Computed values

* Al at the coincidence interface of W(001) with TiN(001), most stable interstitial site, one solute atom per 0.80 nm², matched at 8:9 surface cells, rotated by 45°, TiN strained by -0.2% and -0.2%: DFT (r2SCAN) (remark: not checked against measurements; an idealized interface, with no sites tried inside the TiN) solute binding energy relative to a substitutional site in bulk W, negative if bound -0.85 eV
* Ti at the Σ5 (210)/[001] symmetric tilt GB in body-centred cubic W, substituted for W where the boundary is most open, one solute atom per 0.90 nm² of grain boundary: DFT (r2SCAN) (remark: this method missed its lab check) solute binding energy relative to a substitutional site in bulk W, negative if bound -0.07 eV